Simulation summary

Within transition-state theory on rev-vdW-DF2//r²SCAN+rVV10, the reaction [CH3O3S]* + MoCl5 → Cl* + [CH3O3S]MoCl4* at a full inhibitor layer of methanesulfonic acid (bound by MeSO3H → CH3SO3* + ½ H2; 5.6 per nm²), less one molecule per cell, on clean (100) surface of TiN (A = 1.78 nm², P = 10 Pa) (remark: not checked against measurements; each molecule is taken to wait as the bound ion; from a constrained structure, not a true saddle; the adsorbed precursor is ionized, so this holds only at about one per cell; the final products' energy is unknown; with estimated vibrations) is found to have a log10 of the net rate per site in s⁻¹ at 250 °C, ignoring competing reactions of -31.4, a log10 of the net rate per site in s⁻¹ at 400 °C, ignoring competing reactions of -24.9 and a log10 of the net rate per site in s⁻¹ at 550 °C, ignoring competing reactions of -20.8.

The reaction Hf(NMe2)4 → HfC8H24N4(H)* (in which the surface's O-H bond parts, with what it took from the surface in brackets; Hf(NMe2)4 = tetrakis(dimethylamido)hafnium) at a full inhibitor layer of benzotriazole (bound by benzotriazole + OH* → C6H4N3* + H2O; 4.2 per nm²) on a-HfO$_2$ (6.7 OH/nm²) (A = 1.19 nm², P = 10 Pa) was studied in transition-state theory on optB88-vdW//r²SCAN+rVV10 (remark: not checked against measurements; one patch of a glass that a learned potential made; the inhibitors move aside, over an unknown barrier; with estimated vibrations), where its Arrhenius activation energy referenced to the adsorbed state at 250 °C equals 2.43 eV, its log10 k$_{fwd}$ (k$_{fwd}$ in s⁻¹, adsorbed reactant) at 250 °C equals -13.5 and its log10 of the reactive sticking probability at 250 °C equals -23.2.